[HSE06] H interstitial (H_i) near the interface, m-HfO2(001) on a-SiO2, 4.4 Å from interface 2 in a-SiO2, bonded to 1 O for q = +1 and to 1 Si for q = -1 (remark: one site in one model; shallow levels aren't counted; its depth differs with its charge): stable charge with the Fermi level at the VBM of monoclinic HfO2 = 1 e, stable charge with the Fermi level at the CBM of monoclinic HfO2 = -1 e